DFT results

formula  symmetry  case  theory  remark  result
CdHg3S2Te2  R3m  (11-20) surface, 4.4 Å film  HSE06  -  calculated direct band gap 2.145 eV
Rh2Pt(0001) surface  P-3m1  13.2 Å thick film  r2SCAN  -  calculated energy gap 0.00 eV
V3Sn  P4/mmm  neutral vanadium vacancy defect (Va_V) (site 1 of 2), supercell size: 32 atoms, chemical potential limit: V-rich  PBEsol  -  energy of formation 2.29 eV
Ga8Te4Se3S  P1  Bi on the Se site (Bi_Se) (site 2 of 3), 1 out of 6  SevenNet-l3i5+D3(BJ) (machine-learned potential)  -  ΔE_sub 1.65 eV
Ta4Mo5  I4/mmm  (110) surface, 6.8 Å film  MS0  doubtful: it includes the strain energy of another functional's geometry  γ_surf 2.95 J/m²
SnSi5C2Ge4  P3m1  -  LDA  -  density of electronic states g(E) within roughly 0.4 eV on either side of the Fermi level 0.100 states/eV per atom
Sc3PdO(110) surface  Cmcm  9.5 Å thick film  r2SCAN  -  density of electronic states g(E) within roughly 0.2 eV on either side of the Fermi level 0.781 states/eV per atom
Pb4SnS3Se2  Cm  -  r2SCAN-L  -  calculated largest spacing between adjacent energy levels near the Fermi level 0.594 eV; calculated ε(lowest unoccupied) − ε(highest occupied) 0.594 eV
ScTi2Zn6(10-10) surface  P6/mmm  12.7 Å thick film  HSE06  doubtful: it includes the strain energy of another functional's geometry  γ_surf 1.67 J/m²
Hf2Pt8AlNi5  P1  dopants far apart  PET-OMat-S (machine-learned potential)  doubtful: the cells may differ in a second way, such as a distortion that only some of them made, so their differences needn't come from the stated change  energy of the pair relative to the two isolated defects 1.205 eV
PdAu5In2  Pbam  -  LDA  -  density of electronic states g(E) within roughly 0.4 eV on either side of the Fermi level 0.366 states/eV per atom
TiHfCN  Pmm2  Sn on the Ti site (Sn_Ti) (next to 2 C and 4 N), 1 out of 8  r2SCAN+SOC  -  density of electronic states g(E) within roughly 0.4 eV on either side of the Fermi level 0.275 states/eV per atom
RhIn2  Fm-3m  (111) surface, 7.2 Å film  LDA+SOC  -  density of electronic states g(E) within roughly 0.2 eV on either side of the Fermi level 0.635 states/eV per atom
CdZn2Se2Te  P3m1  -  Stillinger-Weber (force field)  without LO-TO splitting  highest optical phonon frequency at Γ 314 cm^-1
Nb  P63/mmc  -  HSE06  -  density of electronic states g(E) within roughly 0.4 eV on either side of the Fermi level 0.619 states/eV per atom
ZrSi2-type HfGe2  -  neutral antisite Ge on the Hf sublattice (Ge_Hf), 30-site supercell  PBEsol  -  average outward movement of the atoms coordinating the defect site 0.011 Å; largest displacement of a host atom 0.078 Å
Ru2Co3Al5  P4/mmm  -  LDA  -  density of electronic states g(E) within roughly 0.2 eV on either side of the Fermi level 0.504 states/eV per atom
Sn2SbTe4  Fdd2  -  PBEsol  -  density of electronic states g(E) within roughly 0.4 eV on either side of the Fermi level 0.376 states/eV per atom
InGa6AlP8  P1  -  r2SCAN+D3(BJ)-ATM  -  calculated largest spacing between adjacent energy levels near the Fermi level 0.871 eV; calculated ε(lowest unoccupied) − ε(highest occupied) 0.871 eV
La2Pt4PdGa3  C222  Zn on the Ga site (Zn_Ga) (8-fold site), 1 out of 9  r2SCAN  -  ΔE_sub 0.18 eV
YSc3In2N6  P2/m  neutral N vacancy defect (Vac_N) (next to 4 In and 2 Sc), 24-site supercell  v2-sregTM  -  calculated ε(lowest unoccupied) − ε(highest occupied) 0.000 eV
InGa2As3  Pmm2  -  BLYP  -  calculated ε(lowest unoccupied) − ε(highest occupied) 0.035 eV
TiW2NbO8  Pmmm  neutral W vacancy defect (Vac_W) (site 1 of 2), 36-atom simulation cell, with respect to the elemental phases  OFR2  doubtful: it includes the strain energy of another functional's geometry  energy of formation 0.23 eV
Ti4Pt3  R-3  Hf on the Ti site (Hf_Ti) (site 2 of 3), 1 out of 16  PBEsol  -  density of electronic states g(E) within roughly 0.4 eV on either side of the Fermi level 1.074 states/eV per atom